Simulation summary

| crystal | system | functional | remark | result |
|---|---|---|---|---|
| hydroxylated α-cristobalite SiO₂(101) (single silanols, 4.9 OH/nm²) | Si atom (in a molecule with no bond to the surface; bonded to N and 3 C) of intact adsorbed trimethyl(pyrrolidino)silane, at a coverage of 0.61/nm² | r2SCAN+rVV10 | - | Si–N bond length 1.77 Å; shortest Si-C bond distance 1.86 Å; d_max(Si–C) 1.87 Å; vertical distance above the highest heavy atom of the adsorbate-free surface 2.2 Å |
| β-Si₃N₄ | Hf_Si-Si_N pair, q = +4, point group Cs | HSE06 at r2SCAN's lattice | further local modes may be missing | d_min(Si–N) at the defect 1.662 Å |
| Ru(0001), with a quarter layer of O in hcp hollows (2×2) | Si atom (bonded to N and 3 C) of intact adsorbed trimethyl(pyrrolidino)silane, coverage 0.99 per nm² | r2SCAN+rVV10 | - | Si–N bond length 1.75 Å; shortest Si-C bond distance 1.86 Å; d_max(Si–C) 1.88 Å; vertical distance above the highest heavy atom of the adsorbate-free surface 2.9 Å |
| pristine NiAl(110) | Si atom (bonded to 2 N and 2 C) of intact adsorbed SiMe2(NMe2)2, at a coverage of 1.08/nm² | r2SCAN+rVV10 | - | Si–N bond length 1.80 Å; shortest Si-C bond distance 1.85 Å; d_max(Si–C) 1.87 Å; vertical distance above the highest heavy atom of the adsorbate-free surface 3.4 Å |
| pristine Al(111) | Si atom (bonded to N and 3 C) of intact adsorbed SiMe3(NMe2), at a coverage of 0.91/nm² | r2SCAN+rVV10 | - | Si–N bond length 1.83 Å; shortest Si-C bond distance 1.86 Å; d_max(Si–C) 1.87 Å; vertical distance above the highest heavy atom of the adsorbate-free surface 4.0 Å |